According to rev-vdW-DF2//r²SCAN+rVV10, the etch step (*O)SiF3 + HCl(g) + NH3(g) → *OH + NH3(g) + SiClF3(g) (HCl breaking the last Si-O back bond, with NH3 as the proton's relay; once the site has reacted with 2 HF) on amorphous SiO2 with 4.1 OH per nm² (at the Si that starts bonded to F at 1.56, F at 1.57, F at 1.57 and O at 1.60 Å, whose 1.60 Å bond breaks, 1.45 nm² cell) (remark: r2SCAN+rVV10 missed its lab check on barriers; a barrierless path may exist; a higher saddle may lie on the way; a proton is already shared or passed in the adsorbed state; one patch of a glass that a learned potential made; one site of one small amorphous model; the saddle covers only a later part of the step; the surface is metastable, as it has a lower form) has an activation energy from the adsorbed state of 1.21 eV and an overall activation barrier including desorption (largest uphill energy difference from any state to a later one) of 1.94 eV.